Computed values

We ran HSE06 on r²SCAN geometries on the nearest metal to an H on metal at an O vacancy holding one H (charge -1; with two electrons trapped on metals) in amorphous indium gallium zinc oxide with an atomic ratio of In:Ga:Zn = 4:1:1 (remark: such values missed their lab check; a learned potential made the glass; most sites may ionize in a larger cell; some sites include a lasting rearrangement of the glass; most sites are probably less stable than at charge +1) and found that its average magnitude of C_Q(⁶⁷Zn) over 6 such Zn sites is 23.9 MHz, its unsigned ⁶⁷Zn QCC (C_Q), min. over 6 Zn sites is 19.0 MHz, its largest absolute ⁶⁷Zn NQCC (C_Q) of 6 sites with Zn in that position is 32.8 MHz and its standard deviation (1σ) of the magnitude of the ⁶⁷Zn quadrupolar coupling constant C_Q over 6 Zn sites is 5.1 MHz.
We ran r2SCAN on the metal atom (of those within 4 Å) whose 1s level changes most at an O vacancy (charge +2) in indium zinc oxide (amorphous, 5 In per 1 Zn) (remark: such values missed their lab check; a learned potential made the glass; some sites include a lasting rearrangement of the glass) and found that its average magnitude of C_Q(⁶⁷Zn) over 6 such Zn sites is 37.0 MHz, its unsigned ⁶⁷Zn QCC (C_Q), min. over 6 Zn sites is 24.1 MHz, its largest absolute ⁶⁷Zn NQCC (C_Q) of 6 sites with Zn in that position is 55.0 MHz and its standard deviation (1σ) of the magnitude of the ⁶⁷Zn quadrupolar coupling constant C_Q over 6 Zn sites is 10.2 MHz.
When the metal atom (of those within 4 Å) whose 1s level changes most at an O vacancy (charge +2) in amorphous indium gallium zinc oxide with an atomic ratio of In:Ga:Zn = 1:4:1 is calculated with HSE06 on r²SCAN geometries (remark: such values missed their lab check; a learned potential made the glass; most sites include a lasting rearrangement of the glass), the average magnitude of C_Q(⁶⁷Zn) over 8 such Zn sites is 34.8 MHz, the unsigned ⁶⁷Zn QCC (C_Q), min. over 8 Zn sites is 11.2 MHz, the largest absolute ⁶⁷Zn NQCC (C_Q) of 8 sites with Zn in that position is 50.6 MHz, the standard deviation (1σ) of the magnitude of the ⁶⁷Zn quadrupolar coupling constant C_Q over 8 Zn sites is 14.4 MHz, the average magnitude of C_Q(⁷¹Ga) over 21 such Ga sites is 25.6 MHz and the minimum absolute ⁷¹Ga quadrupolar coupling constant C_Q among 21 sites where that atom is Ga is 5.7 MHz.
When the metal atom (of those within 4 Å) whose 1s level changes most at an O vacancy (charge +2) in gallium zinc oxide (amorphous, 1 Ga per 2 Zn) is calculated with LAK on r²SCAN geometries (remark: such values missed their lab check; a learned potential made the glass; most sites include a lasting rearrangement of the glass), the average magnitude of C_Q(⁶⁷Zn) over 25 such Zn sites is 40.7 MHz, the unsigned ⁶⁷Zn QCC (C_Q), min. over 25 Zn sites is 8.3 MHz, the largest absolute ⁶⁷Zn NQCC (C_Q) of 25 sites with Zn in that position is 59.1 MHz, the standard deviation (1σ) of the magnitude of the ⁶⁷Zn quadrupolar coupling constant C_Q over 25 Zn sites is 15.2 MHz, the size of the quadrupole coupling C_Q of ⁶⁷Zn, mean over the 14 sites where it's bonded to 3 O is 51.4 MHz and the size of the quadrupole coupling C_Q of ⁶⁷Zn, mean over the 11 sites where it's bonded to 4 O is 27.0 MHz.